Computed values

[r2SCAN] ScMn2Ga5 (space group I4/mmm, tetragonal): G-modulus = 64 GPa, Young's modulus = 154 GPa
[PBEsol] CoIn (space group P4/nmm, tetragonal): G-modulus = 18 GPa, Young's modulus = 50 GPa
[r2SCAN] Ca2NdTaO6 (space group Pc, monoclinic): G-modulus = 70 GPa, Young's modulus = 180 GPa
[r2SCAN+rVV10] TaCo5 (space group Cmmm, orthorhombic): G-modulus = 108 GPa, Young's modulus = 281 GPa
[r2SCAN] Ta2WRu (space group Fm-3m): G-modulus = 130 GPa, Young's modulus = 335 GPa
[r2SCAN+rVV10] SrBiSe2F (space group P21/m, monoclinic): G-modulus = 14 GPa, Young's modulus = 38 GPa
[r2SCAN] Ho3Ni6Al2 (space group Im-3m, cubic): G-modulus = 59 GPa, Young's modulus = 150 GPa
[r2SCAN] TlLa4Se3 (space group I4/mmm, tetragonal): G-modulus = 34 GPa, Young's modulus = 86 GPa
[r2SCAN] La(CN2)F (space group Cmcm): G-modulus = 41 GPa, Young's modulus = 110 GPa
[r2SCAN] HfS (space group P4/nmm): G-modulus = 76 GPa, Young's modulus = 191 GPa
[r2SCAN] In2HfO5 (space group Pnma, orthorhombic): G-modulus = 63 GPa, Young's modulus = 168 GPa
[r2SCAN] HfCuSi (space group Pnma, orthorhombic): G-modulus = 95 GPa, Young's modulus = 239 GPa
[r2SCAN] BaGa2O4 (space group P63, hexagonal): G-modulus = 35 GPa, Young's modulus = 92 GPa
[r2SCAN] CaAgVO4 (space group Pnma, orthorhombic): G-modulus = 33 GPa, Young's modulus = 84 GPa
[r2SCAN] BaPd2P2 (space group I4/mmm, tetragonal): G-modulus = 43 GPa, Young's modulus = 114 GPa
[r2SCAN+rVV10] rock-salt PrN (space group Fm-3m): G-modulus = 99 GPa, Young's modulus = 243 GPa
[r2SCAN] Na2AuSb (space group Cmcm, orthorhombic): G-modulus = 15 GPa, Young's modulus = 38 GPa
[r2SCAN+U] Cd2Pd3O8 (space group C2/m, monoclinic): G-modulus = 44 GPa, Young's modulus = 120 GPa
[r2SCAN+rVV10] Nb3Mo2 (space group I4/mmm, tetragonal): G-modulus = 67 GPa, Young's modulus = 182 GPa
[r2SCAN+rVV10] ZnIn2SnAs4 (space group I-42m, tetragonal): G-modulus = 32 GPa, Young's modulus = 81 GPa
[r2SCAN] RbCd4As3 (space group R-3m, rhombohedral): G-modulus = 21 GPa, Young's modulus = 53 GPa
[r2SCAN] Co5Al8 (space group I-43m, cubic): G-modulus = 70 GPa, Young's modulus = 183 GPa
[r2SCAN+rVV10] LiGaSi2O6 (space group C2/c, monoclinic): G-modulus = 72 GPa, Young's modulus = 182 GPa
[r2SCAN] Sc2InS4 (space group Fd-3m, cubic): G-modulus = 21 GPa, Young's modulus = 57 GPa
[r2SCAN] Sc2ZrO5 (space group Cmcm): G-modulus = 66 GPa, Young's modulus = 176 GPa
[r2SCAN+rVV10] Ba4SI3 (space group R-3m): G-modulus = 15 GPa, Young's modulus = 39 GPa
[r2SCAN+rVV10] La3AgSnS7 (space group P63): G-modulus = 32 GPa, Young's modulus = 82 GPa
[r2SCAN+rVV10] stannite-type CuZn2GaS4: G-modulus = 37 GPa, Young's modulus = 97 GPa
[r2SCAN+rVV10] Ga2AlSb3 (space group I-4m2): G-modulus = 34 GPa, Young's modulus = 85 GPa
[PBEsol] Ti4ZnIn3 (space group P4/mmm): G-modulus = 54 GPa, Young's modulus = 139 GPa
[r2SCAN+U] Li4Co3Sn3Sb2O16 (space group Cm, monoclinic): G-modulus = 68 GPa, Young's modulus = 174 GPa
[r2SCAN+rVV10] Ba2VBr6 (space group P21/c, monoclinic): G-modulus = 11 GPa, Young's modulus = 30 GPa